Calculated properties

CuRuO(AsO$_4$) in P$\bar{1}$ / r²SCAN / electron occupation of the 4p subshell per arsenic atom 1.2 / barycentre of the filled part of the As 4p band referenced to the valence band edge E$_v$ -7.36 eV / electron occupation of the 2p subshell per oxygen atom 4.9 / barycentre of the filled part of the O 2p band referenced to the valence band edge E$_v$ -5.21 eV
Ag2TeSe2S in Cc / r2SCAN+rVV10 and r2SCAN / polaron effective mass m*$_p$ (electron) 0.46 m_0
MgAl$_{10}$O$_{16}$ in R3m / r²SCAN (remark: signs depend on the cell's orientation) / electro-optical coefficient r51 0.09 pm/V / electro-optical coefficient r33 0.08 pm/V / electro-optical coefficient r22 0.08 pm/V / electro-optical coefficient r13 0.06 pm/V
B$_6$P in R$\bar{3}$m, interstitial hydrogen / HSE / E(-1/+1) - E$_{VBM}$ 2.33 eV / E$_{CBM}$ - E(-1/+1) 0.89 eV